According to r2SCAN+rVV10, an anatase TiO2 supercell of 16 formula units with 1 Be and 1 W substituting for Ti (stress-free P1 structure, lowest-energy arrangement identified) (remark: not checked against measurements) has a max. O displacement from ideal site of 0.28 Å. At the r2SCAN+rVV10 level, Hf-substituted perovskite SrZrO3 (4 Hf on Zr sites per 8 formula units) (one SQS supercell relaxed to zero stress, P-1 symmetry) (remark: not checked against measurements) shows a max. O displacement from ideal site of 0.46 Å. At the r2SCAN+rVV10 level, an anatase TiO2 supercell of 16 formula units with 1 Bi and 1 Ta substituting for Ti (stress-free P1 structure, lowest-energy arrangement identified) (remark: not checked against measurements) shows a max. O displacement from ideal site of 0.67 Å. According to r2SCAN+rVV10, a periodic (111) heterostructure of alternating BaTiO3 and BaSnO3 perovskite layers (alternating 2 and 2 cation layers, stress-free, space group R-3m) (remark: not checked against measurements; its symmetry isn't settled) has a max. O displacement from ideal site of 0.07 Å. According to r2SCAN+rVV10, rutile-phase TiO2 containing 1 Sc and 1 Sb in place of Ti atoms per 16 formula units (lowest-energy supercell configuration found, free of stress, orthorhombic Fmm2) (remark: not checked against measurements; its symmetry isn't settled) has a max. O displacement from ideal site of 0.12 Å.